{"compound": "Ga₆AlAs₄Sb₃", "space_group": "Cm, no. 8", "system": "neutral vacant Ga site (VGa) (site 6 of 6), 42-atom cell, chemical potentials of the pure elements", "method": "DFT (PBEsol)", "defect formation enthalpy ΔHf [eV]": 2.44}
{"compound": "Ru-Ni-Al compound RuNi₄Al₅", "space_group": "P4/m, no. 83", "system": "neutral vacant Al site (VAl) (14-fold site), 30-atom cell, chemical potentials of the pure elements", "method": "DFT (r2SCAN)", "defect formation enthalpy ΔHf [eV]": 3.04}
{"compound": "cesium potassium gold phosphide Cs₃KAu₂P₂", "space_group": "Pm, no. 6", "system": "neutral vacant P site (VP) (site 1 of 2), 32-atom cell, chemical potentials of the pure elements", "method": "DFT (PBEsol)", "defect formation enthalpy ΔHf [eV]": 2.52}
{"compound": "Li-Zr-Rh-Sn compound LiZrRhSn", "space_group": "F4̄3m, no. 216", "system": "neutral Li antisite on the Zr site (LiZr), 32-atom cell, chemical potentials of the pure elements", "method": "hybrid DFT (HSE06)", "remark": "doubtful: it includes the strain energy of another functional's geometry", "defect formation enthalpy ΔHf [eV]": 2.56}
{"compound": "scandium zinc indium oxide ScZn₃InO₆", "space_group": "R3m, no. 160", "system": "neutral vacant O site (VO) (site 4 of 6), 33-atom cell, chemical potentials of the pure elements", "method": "DFT (PBEsol)", "defect formation enthalpy ΔHf [eV]": 5.89}
{"compound": "Hf-Nb-Al compound Hf₂NbAl", "space_group": "P4/mmm, no. 123", "system": "neutral Nb antisite on the Al site (NbAl), 32-atom cell, chemical potentials of the pure elements", "method": "DFT (PBEsol)", "defect formation enthalpy ΔHf [eV]": 1.57}
{"compound": "TaMn3", "space_group": "P3m1", "system": "neutral Ta-on-Mn antisite (site 3 of 5), 36-atom cell, Ta-rich", "method": "PET-OMat-S (machine-learned potential)", "remark": "not the ground state", "defect formation enthalpy ΔHf [eV]": 0.69}
{"compound": "gallium aluminum antimonide Ga₃AlSb₄", "space_group": "C222₁, no. 20", "system": "neutral vacant Ga site (VGa) (site 1 of 2), 32-atom cell, chemical potentials of the pure elements", "method": "DFT (PBEsol)", "remark": "doubtful", "defect formation enthalpy ΔHf [eV]": 2.25}
{"compound": "Mg₃Y₂Si₃N₈", "space_group": "Pm, no. 6", "system": "neutral vacant Mg site (VMg) (site 2 of 2), 32-atom cell, chemical potentials of the pure elements", "method": "MS-B86bl", "remark": "doubtful: it includes the strain energy of another functional's geometry", "defect formation enthalpy ΔHf [eV]": 4.61}
{"compound": "Cs2RbAlCl6", "space_group": "Fm-3m", "system": "neutral Cl interstitial, 30-atom cell, from the pure elements", "method": "DFT (r2SCAN)", "defect formation enthalpy ΔHf [eV]": 0.93}
{"compound": "lead tin telluride PbSn₃Te₄", "space_group": "Cmmm, no. 65", "system": "neutral Te antisite on the Sn site (TeSn) (site 1 of 2), 32-atom cell, chemical potentials of the pure elements", "method": "r2SCAN+SOC", "remark": "doubtful: it includes the strain energy of another functional's geometry", "defect formation enthalpy ΔHf [eV]": 1.53}
{"compound": "VSn3S8", "space_group": "R-3m", "system": "neutral Sn-on-S antisite (next to 2 Sn and 1 V), 24-atom cell, from the pure elements", "method": "MACE-MPA-0 (machine-learned potential)", "defect formation enthalpy ΔHf [eV]": 0.52}
{"compound": "Au2AgAl", "space_group": "P4/mmm", "system": "neutral Ag vacancy, 32-atom cell, from the pure elements", "method": "PET-OMat-S (machine-learned potential)", "defect formation enthalpy ΔHf [eV]": 0.68}
{"compound": "Sr-Mg-Au-Al compound Sr₂MgAu₃Al₄", "space_group": "P4̄m2, no. 115", "system": "neutral Au antisite on the Al site (AuAl) (site 2 of 3), 30-atom cell, chemical potentials of the pure elements", "method": "DFT (LDA)", "remark": "doubtful: it includes the strain energy of another functional's geometry", "defect formation enthalpy ΔHf [eV]": 0.59}
{"compound": "barium strontium platinum boride BaSrPt₈B₂", "space_group": "P6/mmm, no. 191", "system": "neutral Ba interstitial (Baᵢ), 36-atom cell, chemical potentials of the pure elements", "method": "DFT (PBEsol)", "remark": "doubtful: a label or description may not fit the structure that was computed", "defect formation enthalpy ΔHf [eV]": 3.72}
{"compound": "Hf-Pd-Sn compound HfPd₉Sn₂", "space_group": "P4/mmm, no. 123", "system": "neutral Hf antisite on the Pd site (HfPd) (site 1 of 4), 24-atom cell, chemical potentials of the pure elements", "method": "DFT (LDA)", "remark": "doubtful: it includes the strain energy of another functional's geometry", "defect formation enthalpy ΔHf [eV]": 1.45}
{"compound": "Si₆C₅Ge", "space_group": "C222, no. 21", "system": "neutral Ge antisite on the Si site (GeSi) (3-fold site), 72-atom cell, chemical potentials of the pure elements", "method": "DFT (LDA)", "remark": "doubtful: it includes the strain energy of another functional's geometry", "defect formation enthalpy ΔHf [eV]": 0.81}
{"compound": "La-Au-Al compound La₃Au₈Al₃", "space_group": "P1̄, no. 2", "system": "neutral Au antisite on the Al site (AuAl) (8-fold site), 28-atom cell, chemical potentials of the pure elements", "method": "DFT (PBEsol)", "defect formation enthalpy ΔHf [eV]": 0.98}
{"compound": "gallium aluminum arsenide Ga₃Al₅As₈", "space_group": "Pm, no. 6", "system": "neutral vacant As site (VAs) (site 5 of 8), 64-atom cell, chemical potentials of the pure elements", "method": "PBEsol+D3(BJ)", "remark": "doubtful: it includes the strain energy of another functional's geometry", "defect formation enthalpy ΔHf [eV]": 3.95}
{"compound": "Al₆P₅Sb", "space_group": "C2, no. 5", "system": "neutral vacant Al site (VAl) (site 3 of 3), 36-atom cell, chemical potentials of the pure elements", "method": "mBEEF", "remark": "doubtful: it includes the strain energy of another functional's geometry", "defect formation enthalpy ΔHf [eV]": 5.38}
{"compound": "CaNi2In2", "space_group": "I4/mmm", "system": "neutral Ca-on-Ni antisite, 25-atom cell, from the pure elements", "method": "DFT (PBEsol)", "remark": "doubtful: the cell, or its vacuum, may be too small for this result", "defect formation enthalpy ΔHf [eV]": 1.03}
{"compound": "Hf-Ta-Ru compound Hf₃TaRu₂", "space_group": "P4/mmm, no. 123", "system": "neutral vacant Hf site (VHf) (8-fold site), 24-atom cell, chemical potentials of the pure elements", "method": "hybrid DFT (HSE06)", "remark": "doubtful: it includes the strain energy of another functional's geometry", "defect formation enthalpy ΔHf [eV]": 4.81}
{"compound": "sodium strontium lead chloride Na₂SrPbCl₆", "space_group": "R3, no. 146", "system": "neutral H in an interstitial position (Hᵢ), 40-atom cell, chemical potentials of the pure elements", "method": "DFT (LDA)", "remark": "doubtful: it includes the strain energy of another functional's geometry", "defect formation enthalpy ΔHf [eV]": 2.45}
{"compound": "molybdenum silicide MoSi", "space_group": "P4/nmm, no. 129", "system": "neutral H in an interstitial position (Hᵢ), Mo-rich environment, 32 atoms per supercell", "method": "r2SCAN+D3(BJ)", "defect formation enthalpy ΔHf [eV]": 0.41}
{"compound": "U-V compound UV₂", "space_group": "Fd3̄m, no. 227", "system": "neutral vacant vanadium site (Va(V)), V-rich environment, 24 atoms per supercell", "method": "PBEsol+SOC", "defect formation enthalpy ΔHf [eV]": -0.12}
{"compound": "titanium iridium germanide Ti₃Ir₂Ge₃", "space_group": "P6̄2m, no. 189", "system": "neutral Ti antisite on the Ir site (TiIr), 24-atom cell, chemical potentials of the pure elements", "method": "hybrid DFT (HSE06)", "remark": "doubtful: it includes the strain energy of another functional's geometry", "defect formation enthalpy ΔHf [eV]": 2.08}
{"compound": "Ba-In-Ga compound Ba₂InGa₇", "space_group": "P4̄m2, no. 115", "system": "neutral vacant Ba site (VBa), 30-atom cell, chemical potentials of the pure elements", "method": "BLYP", "remark": "doubtful: it includes the strain energy of another functional's geometry", "defect formation enthalpy ΔHf [eV]": 2.04}
{"compound": "SnSi₃C₂Ge₂", "space_group": "P3m1, no. 156", "system": "neutral vacant C site (VC) (site 1 of 4), 48-atom cell, chemical potentials of the pure elements", "method": "rMS-RPBEl", "remark": "doubtful: it includes the strain energy of another functional's geometry", "defect formation enthalpy ΔHf [eV]": 0.21}
{"compound": "CaF₂ (calcium difluoride)", "space_group": "Pnma, no. 62", "system": "neutral N in an interstitial position (Nᵢ), Ca-rich environment, 48 atoms per supercell", "method": "GAM", "remark": "doubtful: it includes the strain energy of another functional's geometry", "defect formation enthalpy ΔHf [eV]": 7.01}
{"compound": "HfTaSSe₃", "space_group": "P3m1, no. 156", "system": "neutral Ta antisite on the Hf site (TaHf), 24-atom cell, chemical potentials of the pure elements", "method": "DFT (r2SCAN)", "remark": "doubtful: it includes the strain energy of another functional's geometry", "defect formation enthalpy ΔHf [eV]": 1.76}
{"compound": "La-Sc-Al compound LaScAl₂", "space_group": "Fm3̄m, no. 225", "system": "neutral vacant Sc site (VSc), 32-atom cell, chemical potentials of the pure elements", "method": "r2SCAN+SOC", "remark": "doubtful", "defect formation enthalpy ΔHf [eV]": 2.14}
{"compound": "scandium copper phosphide ScCu₄P₂", "space_group": "P4₂/mnm, no. 136", "system": "neutral Sc antisite on the Cu site (ScCu), 28-atom cell, chemical potentials of the pure elements", "method": "hybrid DFT (HSE06)", "remark": "doubtful: it includes the strain energy of another functional's geometry", "defect formation enthalpy ΔHf [eV]": 0.04}